When an O atom (bonded to Ti of the surface) of adsorbed atomic O on bare TiN (100) substrate (adsorbate coverage of 0.86 per nm²) is calculated with r2SCAN+rVV10 (remark: a bond of the surface opens), the d(O–Ti_surf) is 1.64 Å and the Δz above the uppermost heavy atom of the adsorbate-free surface is 2.1 Å. When a Ga atom (neighbours O at 1.83, 1.83, 1.85 and 1.91 Å; nearest metal Zn at 3.12 Å) in amorphous In-Ga-Zn oxide (In:Ga:Zn = 5:1:6) (defect-free, quenched sample 1) is calculated with HSE06 ΔSCF on r2SCAN geometries (remark: not checked against measurements; a learned potential made the glass), the Ga 2p core-level binding energy shift relative to the Ga average in the defect-free film is -0.13 eV. When a defect pair of carbon substituting for silicon and a vacant silicon site in zinc-blende SiGe (an ordered alloy, charge -1, spin 1/2, about Cs symmetry, nucleus: Ge with 1 C at 2.09 Å and 2 Si at 2.50 to 2.51 Å, 3.53 Å from the atom with the most spin) is calculated with HSE06 (remark: the ground state is unsure; may be spin-contaminated; rough, as it's sensitive to the k-mesh; the isotropic part lacks core polarization), the ⁷³Ge hyperfine principal value A_1 (ordered by increasing magnitude) is 139 MHz, the ⁷³Ge principal hyperfine coupling constant of intermediate magnitude is 140 MHz and the ⁷³Ge A-tensor eigenvalue of largest magnitude is 174 MHz. We ran PBE0-D3(BJ) on the gas-phase reaction Al(N(CH3)2)2(CH3) → AlH(N(CH3)2)(CH3) + CH3NCH2 (remark: the same calculation in ωB97M-V missed its lab check) and found that its heat of reaction, ΔH, at 298 K is 175.7 kJ/mol and its entropy of reaction at 298 K and 1 bar is 167 J/(mol K).